Compound & Functional & Remark & Result \\
\hline
cubic NiMnSb (100)/cubic RbH (100) junction & r2SCAN+rVV10 & this method failed a lab check: work of separation & ideal work of separation (W_sep) 1.71 J m⁻² \\
ML SnO on a Bi (0001) electrode & r2SCAN+rVV10 with HSE06 band edges & this method failed a lab check: a barrier's change between two contacts, against spectra & electron injection barrier 1.79 eV; hole injection barrier 2.20 eV \\
tetragonal YSi2 (001)/cubic Ti3AlC (100) junction & r2SCAN+rVV10 & - & ideal work of separation (W_sep) 2.67 J m⁻²; shortest interatomic distance across the interface 2.42 Å; contact potential Vc 0.716 eV \\
tetragonal MgSiAs2 (001) on hexagonal MoTe2 (0001), lattice match 2 & r2SCAN+rVV10 with HSE06 band edges & - & Ev(MgSiAs2) - Ev(MoTe2) -0.107 eV; Ec(MgSiAs2) - Ec(MoTe2) 0.441 eV \\